DFT results

According to DFT (r2SCAN), orthorhombic TaCuAl(110) surface in Amm2, No. 38 has a surface energy per unit area of 2.4 J/m^2.
At the Boltzmann equation in r²SCAN level, calcite-type gallium orthoborate in R$\bar{3}$c, No. 167 shows an off-diagonal share of the lattice thermal conductivity at room temperature from r2SCAN Boltzmann transport of 2.10 %, a highest-to-lowest directional ratio of lattice thermal conductivity κ$_l$ at room temperature obtained by solving the BTE with r2SCAN force constants of 1.04, a worst-direction phonon thermal conductivity k$_{ph}$ at room temperature (Boltzmann transport, r2SCAN) of 16.91 W m⁻¹ K⁻¹, a mean relative spectral width of the phonon modes at room temperature from Boltzmann transport theory at the r²SCAN level of 1.09 % and an isotropic average of the lattice thermal conductivity tensor at room temperature (Boltzmann transport, r2SCAN meta-GGA) of 17.11 W m⁻¹ K⁻¹.